Calculated properties

Calculations on CdZn4SeTe4 (R3m) (-1.2% biaxial strain in the (10-10) plane) with PET-MAD-S 1.6 (machine-learned potential) yield an average volume per atom of 28 Å3/atom. Calculations on half-Heusler ZrNiGe (F-43m) (+3% biaxial strain in the (001) plane) with DFT (PBEsol) yield an average volume per atom of 17 Å3/atom.